Compound  Symmetry  Case  Theory  Result
trigonal Sc2AlN3  P-3m1, #164  [0001] axis strained uniaxially by -1.6%  CHGNet 0.3.0+D3(BJ) (machine-learned potential)  ΔE vs. the undeformed cell 2.259 meV atom⁻¹; uniaxial stress (tension positive) -4.313 GPa
tetragonal GeSi9  I-4, #82  (001) biaxial strain, ε_∥ = -2.4%, ε_⊥ = 0  MACE-MPA-0 (machine-learned potential)  ΔE vs. the undeformed cell 14.96 meV atom⁻¹; average in-plane normal stress (+ tensile, − compressive) -5.082 GPa
hexagonal zinc(II) sulfide  P63mc, #186  [0001] axis strained uniaxially by +1.5%  Stillinger-Weber (force field)  ΔE vs. the undeformed cell 0.854 meV atom⁻¹; uniaxial stress (tension positive) 0.930 GPa
arsenic(III) iodide  -  freestanding sheet, +1% in-plane biaxial strain  PET-OMat-S (machine-learned potential)  ΔE vs. the undeformed cell 0.799 meV atom⁻¹; average in-plane stress σ_2D (+ tensile, − compressive) 0.216 N/m
tetragonal Sr5Si3  I4/mcm, #140  +1.5% isotropic strain within the (001) plane  GGA-PBEsol  ΔE vs. the undeformed cell 2.580 meV atom⁻¹; average in-plane normal stress (+ tensile, − compressive) 0.927 GPa
orthorhombic Sc2In3Al3N8  Cmm2, #35  +0.75% shear deformation between [100] and [001]  DFT-LDA  ΔE vs. the undeformed cell 0.191 meV atom⁻¹; shear stress τ 0.632 GPa
rhombohedral MgFeO2  R-3m, #166  -1.6% isotropic strain within the (0001) plane  PET-OMat-S (machine-learned potential)  ΔE vs. the undeformed cell 4.667 meV atom⁻¹; average in-plane normal stress (+ tensile, − compressive) -4.677 GPa
Pb2ZrTiO6  Pmm2  -1% biaxial strain in the (100) plane  GGA-PBEsol  ΔE vs. the undeformed cell 1.909 meV atom⁻¹; average in-plane normal stress (+ tensile, − compressive) -2.114 GPa
h-boron nitride  -  [11-20] axis strained uniaxially by +1%  rev-vdW-DF2  ΔE vs. the undeformed cell 2.273 meV atom⁻¹; uniaxial stress (tension positive) 8.141 GPa
δ-Ni5Ga3  -  [001] axis strained uniaxially by -2%  PET-OMAD-S (machine-learned potential)  ΔE vs. the undeformed cell 2.078 meV atom⁻¹; uniaxial stress (tension positive) -2.866 GPa
Sc2TaNbO8  P2  -0.75% uniaxial strain along [001]  GGA-PBEsol  ΔE vs. the undeformed cell 0.492 meV atom⁻¹; uniaxial stress (tension positive) -1.572 GPa
monoclinic Pb5Se3Te2  C2/m, #12  -1% isotropic strain within the (001) plane  PET-MAD-S 1.6 (machine-learned potential)  ΔE vs. the undeformed cell 1.488 meV atom⁻¹; average in-plane normal stress (+ tensile, − compressive) -0.750 GPa
BaSnN2C2S2Cl2  Pm  +0.8% biaxial strain in the (001) plane  GGA-PBEsol  ΔE vs. the undeformed cell 0.285 meV atom⁻¹; average in-plane normal stress (+ tensile, − compressive) 0.315 GPa
hexagonal ThHg2  P63/mmc, #194  (10-10) biaxial strain, ε_∥ = -3.6%, ε_⊥ = 0  MACE-MPA-0 (machine-learned potential)  ΔE vs. the undeformed cell 40.94 meV atom⁻¹; average in-plane normal stress (+ tensile, − compressive) -7.958 GPa
monoclinic CoNi3Cu2Sn2  Pm, #6  +1.6% isotropic strain within the (010) plane  MACE-MPA-0 (machine-learned potential)  ΔE vs. the undeformed cell 4.745 meV atom⁻¹; average in-plane normal stress (+ tensile, − compressive) 3.413 GPa
orthorhombic Ge3Si5  Amm2, #38  -2% isotropic strain within the (100) plane  SevenNet-0 (machine-learned potential)  ΔE vs. the undeformed cell 7.816 meV atom⁻¹; average in-plane normal stress (+ tensile, − compressive) -2.960 GPa